Simulation summary

Formula	Symmetry	Case	Method	Remark	Result
Rh	Fm-3m	randomly placed Ga atoms on Rh sites, 12.0 per 100 lattice sites	GGA-PBEsol	-	atomic RMSD from ideal lattice sites 0.04 angstrom; largest eigenvalue of the strain tensor relative to the volume-matched perfect crystal, in any cell, accurate to within 2 points 0.3 %
bare Mo(110)	-	band of the rock of CH3 bonded to C (mixed with the C-C stretch of CH3 bonded to C; the 3rd highest in wavenumber of 3 such; 2 modes per cell) at the reacting site after the step AlMe2(OiPr) → AlMe(OiPr)* + Me*, 1.1 nm² cell	GGA-PBEsol	not checked against measurements; the product may have lower forms	infrared intensity I⊥ (per cell, field perpendicular to the surface plane) 1.1 km/mol